First-principles data

When TaMo3S5Te3 (P3m1) is calculated with rev-vdW-DF2, the energy of formation is -0.74 eV per atom.
We ran AM05 on LaY₅Sb₆ (#12) (remark: doubtful: it includes the strain energy of another functional's geometry) and found that its energy of formation is -1.19 eV per atom.